compound	symmetry	functional	result
orthorhombic BaBiClO₂	#63	r2SCAN, quasi-harmonic to first order	mean linear thermal expansion at 300 K by r2SCAN 20.1 10⁻⁶/K; mean Grüneisen parameter at 300 K by r2SCAN 1.36
hexagonal thulium iridium boride (TmIr₃B₂)	#191	r2SCAN, quasi-harmonic to first order	mean linear thermal expansion at 300 K by r2SCAN 9.4 10⁻⁶/K; mean linear thermal expansion from 300 to 1000 K by r2SCAN 10.3 10⁻⁶/K; mean Grüneisen parameter at 300 K by r2SCAN 2.72; thermal pressure coefficient at 300 K by r2SCAN 7.42 MPa/K
CaBe2Ge2-type As₂Ni₂Pr	-	r2SCAN, quasi-harmonic to first order	mean linear thermal expansion at 300 K by r2SCAN 13.7 10⁻⁶/K; mean linear thermal expansion from 300 to 1000 K by r2SCAN 14.2 10⁻⁶/K; mean Grüneisen parameter at 300 K by r2SCAN 2.15; thermal pressure coefficient at 300 K by r2SCAN 5.10 MPa/K